Formula & Space group & Theory & Result \\
\hline
CsPbO(CO$_3$) & Cm & r²SCAN+rVV10 & formation energy from the elements -1.55 eV per atom \\
GdOs2Si2 & I4/mmm & PBE & maximum atomic magnetic moment μ$_{max}$ 6.98 Bohr magnetons; saturation magnetization 0.97 T; magnitude of the spin polarization at the Fermi level 13 %; energy advantage of parallel spin alignment over the best alternative arrangement 0.0 meV per magnetic atom \\